Calculated properties

r2SCAN predicts that Al on Si's site near the interface of SiO2 on Si(001) (3.6 Å into the Si from interface 1) (remark: one site in one model; shallow levels aren't counted) has a stable charge q for EV ≤ EF ≤ EC of Si of -1 e.
HSE06 predicts that an O vacancy with added 2 F near the interface of La-doped HfO2/SiO2 on Si(001) (0.2 Å into the amorphous HfO2 from interface 2, the first interface of SiO2 with HfO2) (remark: one site in one model; shallow levels aren't counted) has a stable charge q for EV ≤ EF ≤ EC of Si of 0.00 e.